First-principles data

Compound & Symmetry & Case & Method & Remark & Result & expt. \\
\hline
AuCu$_{3}$Sn$_{4}$ & Cmce & substitutional In impurity at the Sn site (In$_\text{Sn}$) (next to 1 Au and 5 Cu), 12.5% In & LAK & - & density of states within about 0.4 eV of the Fermi level 0.271 states/eV per atom & - \\
PbCl$_{2}$ & - & 2D sheet & HSEsol & - & electron affinity 4.04 eV & - \\
BaAg2SnS4 & I222 & (001) surface, 8.3 Å film & DFT (PBE) & - & surface energy 0.20 J/m2 & - \\
TaNbC2 & C2/m & (010) surface, 4.7 Å film & DFT (PBEsol) & - & surface energy 3.64 J/m2 & - \\
thortveitite-type Mn$_{2}$V$_{2}$O$_{7}$ (010) surface & - & 12.8 Å film & DFT-LDA & - & net moment 0.91 μB/atom & - \\
Al$_{2}$AsBi (11$\bar{2}$0) surface & R3m & 4.3 Å film & DFT (PBE) & - & computed smallest direct gap 1.687 eV & - \\
alpha-SnO & P4/nmm & sheet, 1 layer & rev-vdW-DF2 & - & ionization energy 5.61 eV & SnO (P4/nmm): ionisation energy 4.65 eV (film, p-type, measured in air, photoelectron spectroscopy in air) \\
RhCo (11$\bar{2}$0) surface & R$\bar{3}$m & 4.0 Å film & DFT (PBE) & - & net moment 1.40 μB/atom & - \\
ordered Mg$_{2}$TiSi$_{0.5}$Ge$_{0.5}$O$_{6}$ & R3 & - & DFT (r2SCAN) & doubtful: it includes the strain energy of another functional's geometry & energy of formation -2.91 eV/atom & - \\
MgCd2ZnS4 & Cm & (010) surface, 10.0 Å film & DFT (PBEsol) & - & ionization energy 6.16 eV & - \\
MnCo & Pm-3m & (110) surface, 9.9 Å film & DFT-LDA & - & net moment 1.87 μB/atom & - \\
W & Im$\bar{3}$m & substitutional Fe (Fe$_\text{W}$), 1 in 32 & DFT (PBEsol) & - & density of states within about 0.4 eV of the Fermi level 0.497 states/eV per atom; spin polarisation near the Fermi level 4.03 %; net spin moment of the cell 2.548 μB; largest spin moment on one atom 2.232 μB & - \\
CuCrS$_{2}$ & R3m & substitutional Al impurity at the Cr site (Al$_\text{Cr}$), 1 in 7 & DFT (r2SCAN) & - & lattice constant a 3.521 Å; lattice constant c 18.28 Å; mean distance from the doped site to its 7 nearest neighbours 2.482 Å; change in volume per atom 0.177 % & - \\
SrPd$_{2}$P$_{2}$ (100) surface & I4/mmm & 6.3 Å film & DFT (PBEsol) & doubtful & density of states within about 0.2 eV of the Fermi level 0.461 states/eV per atom & - \\
alpha-NaAlO$_{2}$ & R$\bar{3}$m & - & DFT (PBEsol) & - & volume 9.5 Å³/atom & - \\
ordered InP$_{0.25}$As$_{0.25}$Sb$_{0.5}$ & P3m1 & neutral Sb-on-As antisite defect (Sb$_\text{As}$), under -0.75% of biaxial strain in the (0001) plane (on the ordered crystal's own axes), 32-atom cell & DFT (PBEsol) & - & mean outward shift of the defect site's first shell of neighbours 0.118 Å; largest shift of a host atom 0.122 Å & - \\
Sb$_{2}$OS$_{2}$ & C2/m & 2D sheet, 2 layers & r2SCAN+D3(BJ) & doubtful & hole mass (harmonic mean over directions) 1.240 m_e & - \\
Pt$_{2}$Cd$_{3}$Ga & Pn$\bar{3}$m & - & PET-OMAD-S (machine-learned potential) & - & elastic Debye temperature 127.7 K & - \\
Ti$_{4}$C$_{3}$N & R$\bar{3}$m & substitutional B impurity at the N site (B$_\text{N}$), 1 in 4 & DFT (PBEsol) & - & lattice constant a 3.033 Å; lattice constant c 29.66 Å; mean distance from the doped site to its 6 nearest neighbours 2.175 Å; change in volume per atom 1.024 % & - \\
MgBe3O4 & P3m1 & (11-20) surface, 5.7 Å film & HSE06@PBE & - & ionization energy 7.56 eV & - \\
zinc-blende CdO (110) surface & - & 10.6 Å film & hybrid DFT (HSE06) & - & computed smallest direct gap 1.483 eV & CdO (Fm-3m): smallest direct gap 2.26 eV (polycrystal, optical, degenerate n-type, annealed at 900 C, Burstein-shifted, photocurrent spectroscopy) \\
ordered SnS$_{1.5}$Se$_{0.5}$ & Ima2 & substitutional Sb impurity at the Se site (Sb$_\text{Se}$), 1 in 4 & DFT (PBEsol) & doubtful & substitution energy 1.49 eV & - \\
beta-MnO$_{2}$ & P4$_{2}$/mnm & substitutional vanadium impurity at the Mn site, 1 in 8 & DFT (PBEsol) & - & substitution energy -2.32 eV & - \\
ordered Mg$_{0.5}$Zn$_{0.5}$Cl$_{2}$ & C2/m & 2D sheet, 1 layer & PET-MAD-S 1.6+D3(BJ) (machine-learned potential) & - & cleavage energy 0.23 J/m2 & - \\